Calculated properties

r2SCAN on HSE06 geometries gives the complex formed by Ta on the Hf site and interstitial N in monoclinic HfO2 (charge +1, spin 1/2, about C1 symmetry, nucleus: Ta with 7 O at 2.00 to 2.27 Å and 1 N at 2.10 Å, part of the defect, 2.1 Å from the atom with the most spin) (remark: transition-metal guests' couplings missed their lab check; this charge is never the stable one; the isotropic part lacks core polarization; in a test radical the isotropic part was over 25% off the all-electron value) an anisotropic hf constant b(¹⁸¹Ta) (defined by A∥ = a + 2b) of 1.88 MHz.